Computed values

Si(111), with one H on each top Si atom, then modified (H replaced by F: 7.8 per nm²), recoil ejection of SiF from the surface, kick along the outward normal to the group SiF as a whole, which has 3 Si-Si bonds to the surface and whose Si lies 1.61 Å below the highest atom, 1.15 nm² cell at 0 K, one trajectory after a recoil of 7.607 eV; r2SCAN molecular dynamics; force pulling the SiF back (at 9.45 fs) 3.39 eV/Å; force pulling the SiF back (at 20.08 fs) 4.55 eV/Å; force pulling the SiF back (at 33.8 fs) 2.23 eV/Å; force pulling the SiF back (at 50.38 fs) 0.81 eV/Å; force pulling the SiF back (at 68.99 fs) 0.93 eV/Å; force pulling the SiF back (at 91.88 fs) 0.46 eV/Å